{"compound": "triclinic Zn3CrO6 (zinc chromium oxide)", "space_group": "P-1, no. 2", "method": "HSE06, without spin-orbit coupling", "theoretical energy gap of the photodiode's absorbing layer [eV]": 2.37}
{"compound": "tetragonal copper magnesium tin selenide (Cu2MgSnSe4)", "space_group": "I-4, no. 82", "method": "HSE06", "theoretical band-gap energy [eV]": 1.10}
{"compound": "α-NaFeO2-type SrHfN2", "space_group": "R-3m", "method": "r²SCAN", "shear modulus [GPa]": 123, "E-modulus [GPa]": 297}
{"compound": "BaNb2O6", "space_group": "Pmma", "method": "HSE06", "magnetization M [μB per atom]": 0.00}